Computed values

According to r2SCAN ΔSCF on r2SCAN+rVV10 geometries, an N atom (in a molecule with no bond to the surface; bonded to 2 C and Ti; accepting an H bond from N; one of 4 alike) of intact adsorbed Ti(NMe2)4 on (0001) face of beta-Si₃N₄ bearing 6.0 NH₂ and 6.0 NH species per square nanometre (coverage 0.67 per nm²) (remark: not checked against measurements) has a N 1s core-level shift (CLS) referenced to N bonded to 2 C and Ti in a free Ti(NMe2)4 molecule of -0.65 eV, an initial-state part of the N 1s shift (relative to N bonded to 2 C and Ti in gaseous Ti(NMe2)4) of 0.17 eV and a final-state (screening) part of the N 1s shift (relative to N bonded to 2 C and Ti in gaseous Ti(NMe2)4) of -0.82 eV.